We ran PBEsol on Cs2Na2Cd2Te3Se (space group C2) and found that its S-wave velocity of the polycrystalline material is 1.410 km/s and its Debye temperature ΘD from the average sound velocity is 144.6 K.
When orthorhombic RbNa₂H₃ (space group Immm, orthorhombic) is calculated with PBEsol, the S-wave velocity of the polycrystalline material is 2.476 km/s and the Debye temperature ΘD from the average sound velocity is 310.9 K.